Relaxed structures from a DFT study of these cases:
- C on O's site with added H near the interface of amorphous Al2O3 on amorphous In3GaZn2O8
- C on O's site near the interface of amorphous Al2O3 on amorphous In3GaZn2O8

They can include metastable forms and reference structures, such as a clean host or a free molecule. Learned potentials proposed many of the starting structures, and made any amorphous part.

A periodic cell (Al52CGa10HIn30O157Zn20, charge +5), relaxed in r2SCAN:
271
Lattice="11 0 0 0 11 0 0 0 26.1985" pbc="T T T"
O 7.632 9.444 0.331
O 0.38 10.008 0.282
In 8.303 3.489 0.45
In 2.657 3.833 0.604
O 5.667 7.185 0.659
Zn 6.91 0.182 0.808
Zn 3.584 0.386 0.774
Ga 5.882 5.308 1.034
O 9.182 5.213 1.084
In 0.064 6.047 1.109
In 3.595 7.469 1.104
O 6.079 3.182 1.155
O 1.44 7.66 1.185
In 9.488 9.095 1.16
O 3.988 5.25 1.401
Zn 0.134 2.561 1.607
O 9.289 2.296 1.817
O 3.34 9.701 1.759
O 3.368 2.107 1.916
Zn 1.415 9.601 2
O 1.087 4.216 2.195
O 5.894 0.114 2.529
O 9.839 7.482 2.486
O 0.903 0.957 2.583
In 5.456 2.161 2.792
O 6.659 5.631 2.774
Zn 8.626 5.842 2.845
O 9.011 10.455 2.757
O 4.159 7.317 3.185
Zn 4.289 5.172 3.352
Ga 2.377 1.711 3.457
In 4.523 9.552 3.486
Ga 10.479 0.204 3.57
Zn 9.028 2.766 3.652
O 0.456 9.554 3.748
O 7.288 1.997 3.942
O 9.665 4.548 4.141
O 4.767 3.489 4.231
In 0.809 4.588 4.263
Ga 10.336 7.964 4.277
O 6.306 8.994 4.335
In 7.415 10.781 4.26
O 3.336 0.375 4.358
O 0.747 6.727 4.446
In 6.423 6.917 4.525
Zn 2.656 7.26 4.454
O 2.827 5.354 4.742
O 10.121 1.519 4.792
O 1.814 2.772 4.878
O 8.632 7.18 4.915
Zn 1.838 10.084 5.106
O 3.307 8.885 5.264
O 6.85 4.941 5.627
In 6.473 2.852 5.662
O 8.726 10.278 5.875
O 6.314 0.612 6.012
Zn 4.341 0.653 5.995
In 3.468 4.066 6.12
In 8.943 5.109 6.058
O 10.705 8.359 6.202
O 5.225 6.918 6.297
Zn 1.281 1.804 6.543
Zn 0.768 6.757 6.544
O 0.914 10.89 6.545
In 9.466 1.034 6.749
O 4.624 2.467 6.701
O 8.324 2.982 6.844
O 0.005 5.025 6.822
In 8.608 8.43 6.897
In 4.293 8.482 7.166
Zn 6.167 5.599 7.379
O 8.266 6.439 7.54
O 2.191 3.226 7.616
O 2.002 7.91 7.624
O 4.263 10.556 7.649
Ga 0.541 9.393 7.658
O 6.728 8.921 7.935
In 6.489 0.006 8.062
O 10.921 1.927 8.054
O 4.308 4.861 8.1
O 8.441 0.753 8.618
In 0.42 3.912 8.603
O 9.919 8.975 8.6
In 3.984 2.696 8.707
In 7.787 2.85 8.897
O 5.852 1.751 9.125
O 6.787 4.748 9.178
Zn 8.504 5.762 9.292
O 1.237 10.095 9.257
Zn 2.099 7.298 9.386
O 4.325 8.536 9.54
In 3.26 10.376 9.538
Zn 0.806 0.995 9.55
O 9.547 4.154 9.643
O 2.795 1.388 9.891
In 6.583 8.416 9.966
In 4.911 5.344 10.06
Ga 10.101 8.187 10.251
O 0.451 6.942 10.405
O 8.441 7.303 10.445
O 1.317 3.882 10.574
O 6.953 10.342 10.579
In 8.87 0.23 10.723
O 4.412 3.435 10.787
O 3.069 6.357 10.76
O 7.846 2.233 10.988
O 10.623 1.425 11.113
Zn 5.902 2.136 11.087
O 5.878 6.815 11.227
Ga 2.744 3.054 11.558
In 9.403 3.429 11.619
O 9.99 9.47 11.555
O 2.652 9.637 11.644
H 1.686 9.561 11.717
In 1.321 5.604 11.825
In 4.01 7.879 11.826
Zn 7.731 6.478 12.114
O 5.122 9.457 12.533
O 2.299 1.571 12.591
Zn 6.615 10.72 12.594
O 5.33 1.306 12.774
Ga 0.479 1.517 12.773
O 8.326 4.812 12.797
O 2.728 4.415 12.882
O 8.467 0.104 12.953
In 3.657 10.995 13.082
O 10.771 3.205 13.185
Ga 9.125 9.355 13.202
O 7.869 8.001 13.297
O 0.255 5.899 13.63
Zn 4.257 5.087 13.799
O 4.239 7.112 13.822
O 5.824 3.987 13.993
O 0.854 8.733 14.124
O 10.972 0.58 14.214
In 6.036 8.342 14.212
Ga 5.918 2.183 14.307
Al 7.664 4.263 14.371
O 7.75 2.448 14.515
Al 10.821 4.399 14.472
O 6.401 10.313 14.701
Al 0.638 7.175 14.817
In 9.009 0.88 15.038
O 9.529 9.69 15.006
C 3.044 10.28 15.03
Al 0.451 10.111 15.108
O 9.337 4.413 15.435
O 7.229 5.584 15.518
O 3.444 9.185 15.497
O 2.084 10.937 15.555
O 2.03 6.647 15.726
Al 3.695 7.353 15.78
O 5.325 1.474 15.946
O 0.894 4.153 15.857
O 4.097 5.469 15.877
O 10.231 7.093 15.915
O 5.562 7.474 16.062
O 2.97 3.065 16.343
Al 8.748 6.156 16.329
Al 6.2 10.919 16.303
Al 2.451 4.935 16.35
O 10.479 2.07 16.506
Al 5.735 5.635 16.51
Al 9.645 8.713 16.508
Al 1.242 2.524 16.582
O 7.886 0.256 16.785
O 0.132 9.657 16.846
O 8.138 7.909 16.851
Al 4.53 2.643 17.055
Al 9.545 3.478 17.177
O 5.68 3.971 17.332
O 5.511 9.69 17.363
Al 6.507 8.1 17.522
O 3.68 7.668 17.72
O 8.007 2.773 17.82
O 8.853 5.091 17.79
O 2.257 5.179 18.133
O 6.498 6.209 18.081
O 2.667 10.338 18.149
Al 7.907 1.103 18.341
Al 7.179 4.321 18.259
Al 4.044 9.306 18.294
O 1.464 2.245 18.367
O 4.175 1.81 18.545
Al 0.892 9.611 18.474
Al 2.584 6.825 18.812
O 10.431 3.455 18.922
Al 2.596 0.925 18.981
O 1.289 7.973 19.014
O 6.466 0.511 19.151
Al 1.077 4.355 19.212
O 10.132 9.082 19.16
O 9.36 0.832 19.307
O 6.754 8.431 19.255
Al 10.915 1.736 19.384
O 0.842 0.115 19.511
O 0.064 5.754 19.484
Al 9.401 5.045 19.833
Al 7.177 6.739 19.757
Al 10.638 7.468 19.877
O 7.493 4.637 19.968
O 8.902 6.797 19.99
Al 5.106 1.447 20.056
O 4.483 9.288 20.097
Al 9.482 10.295 20.235
Al 6.36 9.898 20.295
O 3.403 6.645 20.376
O 3.302 0.843 20.613
O 1.952 4.155 20.783
O 5.899 6.311 20.912
O 5.922 2.747 21.009
O 7.972 10.138 21.034
O 0.533 1.879 21.085
Al 4.798 7.697 21.216
Al 0.988 0.137 21.434
O 5.57 0.267 21.393
Al 6.134 4.56 21.377
O 9.822 4.591 21.519
O 2.065 9.726 21.535
Al 2.971 5.429 21.577
O 0.104 7.454 21.59
Al 3.794 10.344 21.555
O 10.417 10.397 21.698
O 6.15 8.732 21.921
Al 1.418 3 22.049
O 4.365 4.526 22.213
Al 6.548 1.584 22.349
Al 0.058 5.73 22.427
Al 1.666 8.104 22.366
O 3.627 8.164 22.531
Al 7.544 9.52 22.642
O 8.207 2.232 22.696
O 1.843 6.223 22.665
O 7.197 4.796 22.849
Al 8.84 4.045 22.924
O 2.777 2.389 23.043
O 0.595 3.968 23.21
O 1.021 0.418 23.339
O 3.972 10.826 23.337
Al 10.465 9.997 23.404
O 7.017 0.034 23.546
Al 4.171 3.356 23.532
O 8.993 8.891 23.474
O 5.605 2.318 23.711
O 9.815 5.854 23.704
Al 2.639 0.808 23.863
O 0.749 8.784 23.866
O 5.024 6.385 24.132
Al 6.589 5.735 24.241
Al 4.185 7.871 24.186
Al 8.618 1.519 24.295
Al 9.289 7.356 24.392
Al 5.42 10.772 24.371
O 9.88 0.29 24.596
O 9.367 3.325 24.594
O 7.598 7.093 24.84
O 5.44 9.058 24.807
Al 0.117 3.755 24.869
O 4.062 3.363 25.314
O 2.862 8.037 25.339
Al 0.525 0.564 25.435
O 2.329 0.535 25.538
Al 5.74 2.562 25.603
O 6.653 4.587 25.588
Al 1.082 8.397 25.62
O 7.511 1.743 25.685
O 1.065 4.904 25.814
O 10.325 7.682 25.817
Al 6.618 8.201 25.824
O 5.216 0.725 25.877
O 0.476 2.3 25.866

A periodic cell (Al52CGa10HIn30O157Zn20, charge +5), relaxed in r2SCAN:
271
Lattice="11 0 0 0 11 0 0 0 26.1985" pbc="T T T"
O 7.534 9.477 0.28
O 0.248 10.038 0.318
In 8.22 3.469 0.478
O 5.574 7.193 0.641
Zn 3.499 0.388 0.735
In 2.586 3.815 0.653
Zn 6.842 0.204 0.807
Ga 5.775 5.316 1.04
O 9.265 5.099 1.099
In 3.501 7.49 1.095
In 9.371 9.088 1.122
O 6.001 3.184 1.172
O 1.341 7.72 1.172
O 3.901 5.26 1.435
In 0.102 6.038 1.385
Zn 0.058 2.561 1.687
O 3.27 9.718 1.736
O 9.216 2.235 1.828
O 3.31 2.07 1.915
Zn 1.348 9.645 1.982
O 1.096 4.081 2.296
O 9.507 7.461 2.436
O 5.867 0.123 2.504
O 0.872 0.867 2.581
O 8.902 10.489 2.698
In 5.358 2.141 2.825
O 6.569 5.655 2.789
Zn 8.51 5.712 2.761
O 4.028 7.336 3.176
Zn 4.208 5.251 3.4
Ga 10.39 0.154 3.533
Ga 2.359 1.574 3.463
In 4.396 9.565 3.503
O 0.276 9.466 3.643
Zn 8.991 2.722 3.662
O 0.641 6.564 3.729
O 7.236 1.984 3.948
O 9.59 4.514 4.144
Ga 10.248 7.775 4.139
O 4.763 3.575 4.245
In 7.369 10.751 4.226
O 3.582 0.443 4.306
Zn 2.417 7.203 4.295
O 6.206 9.017 4.305
In 0.757 4.51 4.361
In 6.462 6.974 4.524
O 10.165 1.49 4.777
O 1.829 2.637 4.908
O 2.714 5.367 4.858
O 8.584 7.16 5.039
O 3.07 8.805 5.257
Zn 1.292 9.514 5.299
In 6.515 2.829 5.677
O 6.92 4.936 5.696
O 8.868 10.234 5.767
O 10.916 8.15 5.93
Zn 4.408 0.534 6.03
In 3.38 3.866 6.008
O 6.412 0.547 6.057
In 8.989 5.079 6.084
O 5.31 7.034 6.295
Zn 1.351 1.611 6.546
O 0.215 4.776 6.64
In 9.513 0.977 6.721
O 4.685 2.401 6.654
O 1.01 10.726 6.729
O 8.422 2.929 6.819
In 8.91 8.462 6.892
Zn 0.456 6.662 7.044
In 4.024 8.371 7.125
Zn 5.912 5.507 7.24
O 9.397 6.487 7.631
O 2.272 2.97 7.661
O 4.326 10.459 7.711
O 1.891 7.808 7.863
O 4.239 4.799 8.045
O 10.99 1.757 8.122
O 7.195 8.859 8.08
Ga 0.945 9.461 8.077
In 6.501 10.867 8.063
O 8.45 0.669 8.573
In 0.472 3.774 8.556
In 4.124 2.666 8.662
O 10.244 9.101 8.701
In 7.839 2.863 8.843
O 6.904 4.849 8.874
O 5.991 1.79 9.039
Zn 8.569 5.818 9.215
O 4.357 8.134 9.28
Zn 1.16 0.984 9.586
O 9.57 4.112 9.619
O 1.776 10.12 9.585
Zn 2.445 7.469 9.73
In 4.979 5.374 9.917
In 3.856 10.288 9.888
In 6.628 8.336 9.992
O 2.992 1.495 10.195
Ga 10.234 8.215 10.348
O 6.009 10.34 10.307
O 1.487 4.037 10.437
O 8.605 7.308 10.445
In 9.17 0.298 10.463
O 4.653 3.482 10.703
O 0.719 7.195 10.725
O 10.845 1.484 10.978
Zn 5.981 1.901 11.032
O 7.993 2.047 10.962
O 3.316 6.266 11.055
O 6.154 6.571 11.097
Ga 2.922 3.081 11.256
O 9.777 9.622 11.501
In 9.292 3.532 11.618
In 1.504 5.577 11.931
O 3.778 9.513 11.906
Zn 7.977 6.672 12.235
In 4.617 7.485 12.232
Zn 5.637 10.36 12.624
O 5.352 1.229 12.695
O 6.333 8.581 12.682
Ga 0.173 1.465 12.78
O 8.178 4.813 12.777
O 2.665 3.901 12.889
O 2.034 0.653 13.009
O 10.681 3.219 13.134
In 2.44 9.3 13.419
Ga 9.869 9.392 13.436
O 10.032 0.33 13.544
O 8.805 7.819 13.541
O 0.383 5.791 13.702
O 3.371 7.421 13.825
O 0.556 8.643 13.875
C 2.287 1.264 14.115
O 5.794 3.773 14.135
Ga 6.056 1.916 14.236
Zn 3.975 4.274 14.214
Al 7.599 4.201 14.37
O 7.852 2.349 14.464
Al 10.815 4.326 14.525
H 3.268 1.168 14.589
O 1.361 1.915 14.625
In 7.179 8.544 14.646
O 6.379 10.487 14.669
Al 0.563 7.134 14.855
O 9.217 9.745 15.248
In 9.079 0.878 15.378
O 9.276 4.436 15.394
O 7.191 5.679 15.386
O 3.001 9.409 15.455
O 4.022 5.657 15.71
Al 3.604 7.554 15.687
O 5.244 1.501 15.923
O 1.908 6.814 15.912
O 5.553 7.633 15.883
O 0.826 4.225 15.98
O 10.22 7.127 15.999
O 3.056 3.354 16.221
Al 8.727 6.153 16.247
Al 6.074 10.975 16.328
Al 2.383 5.103 16.428
Al 5.676 5.777 16.368
O 10.395 2.12 16.54
Al 1.303 2.511 16.531
Al 9.764 8.772 16.616
Al 1.976 10.237 16.572
O 2.052 0.935 16.838
O 8.084 7.979 16.759
O 7.724 0.281 16.905
Al 4.524 2.752 16.988
O 0.375 9.575 16.962
Al 9.447 3.506 17.228
O 5.629 4.115 17.203
O 5.427 9.712 17.363
Al 6.446 8.13 17.51
O 8.725 5.132 17.713
O 3.711 7.659 17.744
O 7.857 2.805 17.801
O 6.411 6.314 18.007
Al 7.079 4.4 18.197
O 2.28 5.234 18.206
O 2.629 10.097 18.252
Al 7.757 1.165 18.422
Al 4.114 9.225 18.426
O 4.128 1.94 18.484
O 1.365 2.609 18.502
Al 2.486 1.065 18.729
Al 0.797 9.538 18.752
Al 2.592 6.843 18.87
O 10.155 3.462 18.97
O 1.222 7.896 19.137
O 10.041 9.06 19.14
O 6.327 0.526 19.202
Al 1.068 4.319 19.207
O 6.707 8.485 19.248
O 9.258 0.839 19.301
O 0.791 0.232 19.382
Al 10.793 1.823 19.386
O 10.971 5.686 19.444
Al 7.102 6.761 19.741
O 7.378 4.68 19.918
Al 9.32 4.989 19.858
Al 10.56 7.373 19.898
Al 4.966 1.488 20.049
O 8.83 6.775 19.969
O 4.457 9.278 20.175
Al 9.36 10.304 20.219
O 3.202 0.834 20.442
Al 6.279 9.931 20.361
O 3.367 6.678 20.451
O 1.843 4.216 20.857
O 5.846 6.343 20.918
O 5.832 2.771 21.007
O 0.421 1.928 21.073
O 7.887 10.2 21.071
Al 0.942 0.194 21.342
Al 4.754 7.707 21.32
O 5.438 0.306 21.422
Al 6.048 4.583 21.382
O 1.968 9.719 21.391
Al 3.683 10.393 21.524
O 9.745 4.602 21.557
Al 2.889 5.455 21.631
O 0.017 7.427 21.603
O 10.386 10.387 21.602
O 6.12 8.745 21.965
Al 1.291 3.031 22.086
O 4.293 4.546 22.233
Al 6.456 1.614 22.357
Al 1.589 8.128 22.354
Al 10.992 5.735 22.479
O 3.534 8.24 22.556
O 8.12 2.265 22.708
O 1.776 6.268 22.72
Al 7.497 9.556 22.688
O 7.112 4.822 22.855
O 2.682 2.413 23.042
Al 8.759 4.087 22.964
O 0.964 0.42 23.178
O 0.518 4.005 23.289
O 3.843 10.859 23.32
Al 10.471 10.084 23.352
Al 4.08 3.369 23.547
O 8.976 8.96 23.464
O 6.921 0.06 23.552
O 5.518 2.341 23.719
O 9.721 5.88 23.726
Al 2.5 0.826 23.85
O 0.707 8.835 23.847
O 4.952 6.437 24.081
Al 6.511 5.772 24.246
Al 4.078 7.902 24.203
Al 8.559 1.567 24.3
Al 5.307 10.799 24.346
Al 9.216 7.41 24.39
O 9.861 0.365 24.568
O 9.284 3.355 24.622
O 7.509 7.157 24.805
O 5.316 9.095 24.818
Al 0.022 3.837 24.963
O 3.982 3.385 25.331
O 2.759 8.035 25.345
O 2.178 0.544 25.521
Al 0.386 0.607 25.59
Al 5.647 2.56 25.615
O 6.592 4.64 25.615
Al 0.968 8.391 25.614
O 7.43 1.754 25.683
O 10.233 7.729 25.806
Al 6.511 8.232 25.81
O 5.112 0.747 25.854
O 0.377 2.349 25.934
O 0.998 4.948 25.936

A periodic cell (Al52CGa10HIn30O157Zn20, charge +7), relaxed in r2SCAN:
271
Lattice="11 0 0 0 11 0 0 0 26.1985" pbc="T T T"
O 7.572 9.435 0.24
O 0.26 9.973 0.349
In 8.251 3.376 0.473
In 2.633 3.856 0.596
O 5.634 7.173 0.631
Zn 3.474 0.411 0.684
Zn 6.853 0.147 0.808
O 9.168 5.087 1.047
Ga 5.826 5.293 1.011
In 0.013 6.02 1.06
In 3.559 7.496 1.091
In 9.386 9.059 1.089
O 6.021 3.135 1.177
O 1.376 7.654 1.204
O 3.944 5.275 1.392
Zn 0.112 2.667 1.676
O 3.231 9.755 1.724
O 3.253 2.131 1.853
O 9.297 2.22 1.886
Zn 1.331 9.577 2.042
O 1.006 4.312 2.245
O 9.648 7.395 2.374
O 5.888 0.109 2.504
O 0.862 0.9 2.556
Zn 8.497 5.727 2.732
O 8.846 10.436 2.69
In 5.312 2.123 2.828
O 6.563 5.696 2.801
O 4.07 7.394 3.17
Zn 4.272 5.307 3.347
Ga 10.303 0.28 3.411
Ga 2.326 1.65 3.431
In 4.402 9.677 3.456
Zn 8.949 2.834 3.67
O 0.169 9.535 3.698
O 7.208 2.054 3.935
Ga 10.112 7.945 4.089
O 3.698 0.665 4.219
O 4.773 3.626 4.214
O 9.535 4.635 4.157
In 0.693 4.671 4.325
Zn 2.47 7.312 4.292
In 7.331 10.818 4.28
O 0.559 6.856 4.528
O 6.112 9.104 4.463
In 6.414 7.045 4.555
O 10.101 1.549 4.728
O 2.707 5.429 4.698
O 1.756 2.757 4.829
O 8.582 7.41 5.032
O 2.973 9.031 5.088
Zn 1.189 9.738 5.331
In 6.478 2.998 5.631
O 6.852 5.136 5.727
In 3.334 3.945 5.892
O 8.736 10.35 5.864
Zn 4.401 0.739 6.005
O 6.371 0.722 6.071
In 8.946 5.215 6.124
O 5.14 7.052 6.29
Zn 1.282 1.809 6.534
O 10.856 8.617 6.512
In 9.415 1.169 6.673
O 4.664 2.601 6.695
O 0.136 4.985 6.663
Zn 0.601 6.855 6.671
O 8.336 3.119 6.798
O 1.159 10.934 6.788
In 3.974 8.56 6.893
In 8.711 8.589 7.019
Zn 5.835 5.598 7.341
O 2.206 3.237 7.574
O 9.058 6.62 7.647
O 4.308 10.524 7.602
O 2.053 7.992 7.77
O 10.911 1.974 8.045
Ga 0.625 9.55 7.992
In 6.517 0.002 8.061
O 6.886 8.927 8.136
O 4.192 4.988 8.249
O 8.422 0.889 8.509
In 0.435 3.968 8.552
In 4 2.873 8.688
In 7.781 2.941 8.867
O 6.82 4.877 9.005
O 9.941 9.4 8.987
O 5.801 1.786 9.098
Zn 8.501 5.884 9.289
Zn 0.879 1.115 9.531
O 1.425 10.196 9.548
In 3.434 10.633 9.521
O 9.562 4.216 9.611
Zn 2.243 7.504 9.568
O 2.818 1.573 9.957
O 4.223 8.799 9.969
In 4.976 5.369 10.133
In 6.597 8.534 10.192
In 9.038 0.139 10.422
O 8.486 7.372 10.542
Ga 10.13 8.275 10.486
O 7.03 10.557 10.486
O 1.344 3.904 10.573
O 0.547 7.122 10.57
O 4.484 3.474 10.848
O 3.132 6.411 10.886
Zn 5.948 2.166 11.048
O 7.886 2.246 10.955
O 10.643 1.418 11.075
O 5.971 6.736 11.266
Ga 2.796 3.025 11.556
In 9.456 3.433 11.566
In 1.369 5.615 11.841
O 9.827 9.557 11.789
In 4.144 7.897 11.926
Zn 7.804 6.524 12.188
O 5.746 9.111 12.312
Zn 6.528 10.847 12.385
Ga 0.537 1.486 12.709
O 2.388 1.547 12.724
O 5.327 1.397 12.827
O 8.488 4.858 12.795
O 2.729 4.374 12.909
O 10.826 3.176 13.143
O 2.799 9.625 13.202
Ga 9.001 9.386 13.434
O 8.068 10.964 13.478
O 8.018 7.84 13.628
O 0.292 5.936 13.701
Zn 4.275 5.073 13.77
O 5.938 4.138 13.919
O 4.258 7.08 13.869
In 3.759 0.478 13.971
O 10.891 0.459 14.02
Ga 6.072 2.358 14.233
In 6.094 8.316 14.232
O 1.112 8.724 14.333
C 2.412 9.053 14.27
Al 7.795 4.388 14.363
Al 10.887 4.353 14.437
O 7.85 2.591 14.525
O 5.417 10.291 14.711
Al 0.637 7.036 15.028
In 9.013 0.97 15.078
O 9.69 9.635 15.203
Al 0.392 10.311 15.231
O 3.11 8.924 15.299
O 9.443 4.482 15.455
O 1.969 0.498 15.608
O 7.311 5.616 15.561
O 5.25 1.558 15.783
O 0.967 3.993 15.781
O 2.076 6.511 15.774
Al 3.741 7.228 15.837
O 4.161 5.408 15.914
O 5.586 7.469 16.076
O 10.346 7.114 16.175
Al 5.997 10.927 16.241
O 3.055 3.039 16.299
H 2.394 0.048 16.388
O 10.46 1.988 16.374
Al 1.342 2.289 16.386
Al 2.495 4.801 16.361
Al 8.798 6.201 16.405
Al 5.808 5.615 16.518
O 7.692 0.259 16.631
O 8.189 7.94 16.873
Al 9.781 8.736 16.868
O 0.39 9.662 16.856
Al 4.585 2.685 17.038
Al 9.627 3.46 17.136
O 5.772 3.945 17.315
O 5.525 9.662 17.365
Al 6.562 8.088 17.524
O 3.673 7.636 17.715
O 8.078 2.725 17.775
O 8.883 5.056 17.82
O 2.79 10.328 18.002
O 2.27 5.112 18.14
O 6.53 6.206 18.082
Al 7.888 1.045 18.239
O 1.496 2.009 18.159
Al 7.248 4.263 18.258
Al 4.117 9.237 18.325
Al 1.09 9.552 18.447
O 4.249 1.787 18.485
O 10.547 3.362 18.787
Al 2.61 6.755 18.822
Al 2.678 0.902 18.909
O 10.052 8.97 18.875
O 1.315 7.926 19.026
O 6.491 0.48 19.131
O 9.408 0.694 19.093
Al 10.973 1.627 19.212
Al 1.045 4.352 19.205
O 6.753 8.416 19.253
O 0.009 5.727 19.41
O 0.905 10.993 19.436
Al 9.355 5.061 19.84
Al 7.156 6.721 19.766
Al 10.634 7.42 19.839
Al 5.144 1.416 20.034
O 7.498 4.608 19.965
O 8.883 6.807 20.009
O 4.488 9.242 20.099
Al 9.465 10.193 20.088
Al 6.367 9.868 20.304
O 3.402 6.589 20.388
O 3.346 0.798 20.534
O 1.894 4.125 20.778
O 0.549 1.813 20.915
O 5.893 6.273 20.917
O 5.928 2.717 20.993
O 7.997 10.112 20.985
Al 0.993 0.051 21.296
Al 4.801 7.653 21.253
O 5.579 0.235 21.378
Al 6.117 4.521 21.388
O 2.097 9.651 21.442
O 9.823 4.551 21.48
O 0.124 7.4 21.539
O 10.445 10.23 21.523
Al 3.797 10.322 21.534
Al 2.949 5.369 21.586
O 6.168 8.71 21.905
Al 1.339 2.91 22.005
O 4.347 4.47 22.206
Al 6.542 1.562 22.346
Al 1.673 8.063 22.34
Al 0.055 5.678 22.413
O 3.613 8.113 22.536
Al 7.569 9.512 22.617
O 8.204 2.199 22.679
O 1.824 6.169 22.676
O 7.189 4.754 22.845
Al 8.843 4.018 22.917
O 2.72 2.34 23.009
O 0.975 0.377 23.091
O 0.523 3.871 23.193
Al 10.526 10.026 23.303
O 3.92 10.812 23.304
O 9.029 8.901 23.431
O 7.004 0.009 23.53
Al 4.122 3.287 23.515
O 5.577 2.275 23.701
O 9.789 5.823 23.658
Al 2.518 0.737 23.788
O 0.766 8.787 23.835
O 5.017 6.359 24.122
Al 6.577 5.691 24.239
Al 4.147 7.826 24.193
Al 8.595 1.486 24.281
Al 9.274 7.345 24.329
Al 5.377 10.759 24.34
O 9.916 0.294 24.552
O 9.325 3.285 24.602
O 7.583 7.078 24.792
O 5.378 9.042 24.778
Al 0.075 3.694 24.872
O 4.016 3.332 25.297
O 2.815 7.994 25.341
O 2.167 0.44 25.455
Al 0.395 0.545 25.62
Al 5.683 2.531 25.605
O 6.619 4.551 25.601
Al 1.039 8.379 25.603
O 7.475 1.681 25.68
O 1.033 4.86 25.794
O 10.305 7.643 25.768
Al 6.569 8.172 25.762
O 5.14 0.704 25.85
O 0.4 2.285 25.952
